Simulation summary

1. a-InGaZnO (In:Ga:Zn = 2:3:1), In atom (bonded to 6 O at 2.07 to 2.48 Å), quenched structure 2, no defects: r²SCAN with semicore states (remark: such values missed their lab check, which had only other elements; a learned potential made the glass; the sign means little, as η is near 1) C_Q(¹¹⁵In) 254 MHz
2. a-InGaZnO (In:Ga:Zn = 2:2:1), In atom (bonded to 5 O; 2.42 Å from the defect) at interstitial H (charge +1; as a hydroxyl; nearest metals Zn at 2.4 Å, In at 2.4 Å, Zn at 2.6 Å, Ga at 2.7 Å and Zn at 2.9 Å): LAK on r²SCAN geometries (remark: such values missed their lab check, which had only other elements; a learned potential made the glass) C_Q(¹¹⁵In) -293 MHz
3. amorphous InGaZnO4 (cooled at 270 K/ps), In atom (bonded to 5 O at 2.07 to 2.26 Å), defect-free, quenched sample 2: HSE06 on r²SCAN geometries (remark: such values missed their lab check, which had only other elements; a learned potential made the glass) C_Q(¹¹⁵In) 138 MHz
4. a-InGaZnO (In:Ga:Zn = 3:1:1), In atom (bonded to 5 O; 3.64 Å from the defect) at an O vacancy holding one H (charge -1; as H on metal; the missing O was bonded to 2 In and 1 Zn; nearest metals In at 1.6 Å, In at 2.1 Å, In at 2.2 Å, Zn at 2.6 Å and Zn at 3.1 Å): DFT-r2SCAN (remark: such values missed their lab check, which had only other elements; a learned potential made the glass; it may ionize in a larger cell; metals trap two of the electrons, and in HSE06 such forms are almost never as stable as charge +1) C_Q(¹¹⁵In) 185 MHz, quadrupolar asymmetry 0.50